Computed values

Crystal  Space group  Case  Method  Remark  Result
InGa3PSb3  R3m, #160  -  PET-OMat-S (machine-learned potential)  -  formation energy from the elements -0.14 eV atom⁻¹
Zr2HfIn3  P4/mmm, #123  -  DFT-PBEsol  -  bulk modulus B 106 GPa
GaAl3Sb4  P3m1, #156  -  DFT (LDA)  -  V/N 28.2 Å3/atom
antifluorite dicalcium germanide  -  -  hybrid DFT (HSE06)  -  computed lowest direct band-gap energy E_dir 1.081 eV
RaSrSTe  R3m, #160  +3% uniaxial deformation along [0001], cell otherwise fixed  B3LYP  -  computed band gap 2.98 eV
Cu2ZnGeTe3S  Cm, #8  -  SevenNet-0 (machine-learned potential)  -  formation energy from the elements -0.26 eV atom⁻¹
ZnPb4Se2Te3  I-4m2, #119  in the ZnHg4Se2Te3 lattice  DFT-PBEsol  without LO-TO splitting  maximum zone-center phonon frequency (no LO-TO splitting) 251 cm⁻¹
NiO2F2  P-1, #2  -1.2% [010] uniaxial strain  HISS  -  computed band gap 2.64 eV
VGa3  I4/mmm, #139  -  r²SCAN+D3(BJ)-ATM  -  formation energy from the elements -0.21 eV atom⁻¹
MgCd3STe3  Pm, #6  -  DFT-PBEsol  -  formation energy from the elements -0.55 eV atom⁻¹
ZnBi2Te  R3m, #160  in the ZnSb2Te lattice  HSE06+D3(BJ)  -  computed lowest direct band-gap energy E_dir 0.548 eV
Cu2ZnGeTe4  I-4, #82  -0.5% isotropic strain within the (001) plane  DFT (r2SCAN)  -  V/N 27.1 Å3/atom
PbSiGe6  I-4, #82  -  DFT (LDA)  -  DOS within ~0.4 eV of EF 0.071 states/eV per atom; G_VRH 48.09 GPa; Young's modulus (Voigt–Reuss–Hill average) 116.5 GPa; maximum phonon frequency at Γ (simulation cell) 368.3 cm⁻¹; ν (Hill average) 0.211; longitudinal sound speed in the polycrystalline material 4.669 km/s
NaSbSSe  R3m, #160  -  DFT (r2SCAN)  -  formation energy from the elements -0.71 eV atom⁻¹
Ba3Ca3Bi2SbH3  R32  at 8 GPa  HSE03  -  computed lowest direct band-gap energy E_dir 0.670 eV
ZrAgSn  P6_3mc, #186  -  DFT-PBEsol  -  computed band gap 0.00 eV